| Compound | Case | Theory | Remark | Reaction energy at infinite separation of reactants and products [eV] |
|---|---|---|---|---|
| dangling bond of N3≡Si• type near the Si$_{3}$N$_{4}$ interface with both polar faces of Al$_{0.25}$Ga$_{0.75}$N | 1.0 Å into the amorphous Si3N4 from interface 2, the N face, (000-1), of Al0.25Ga0.75N against Si3N4, total charge 0, reaction: Si• + HCl → Si-Cl + H | HISS | one path at one site in one model; the dangling bond's spin starts on another atom; not checked against measurements | 0.59 |
| threefold-coordinated Ge with two Si and one Ge neighbours and an unpaired dangling bond, near SiO$_{2}$ on relaxed Si$_{0.25}$Ge$_{0.75}$(001) | 1.4 Å into the Si0.25Ge0.75 from interface 1, total charge 0, reaction: Ge• + HF → Ge-F + H | HSE06 | one path at one site in one model; not checked against measurements | 1.39 |
| Si_2O≡Si dangling bond near the Si(001)/Al$_{2}$O$_{3}$ interface | 0.6 Å into the Si from interface 2, the lower (001) face of Si against Al2O3, total charge 0, reaction: Si• + H2 → Si-H + H | r²SCAN+rVV10 | one path at one site in one model; the same calculation in HSE06 missed its lab check | 1.13 |
| Si dangling bond with back-bonds to two Si and one O near the interface between SiO$_{2}$ and Si$_{0.75}$Ge$_{0.25}$(001) pseudomorphic to Si | 0.7 Å into the Si0.75Ge0.25 from interface 2, total charge 0, reaction: Si• + HF → Si-F + H | LC-ωPBE | one path at one site in one model; not checked against measurements | 0.18 |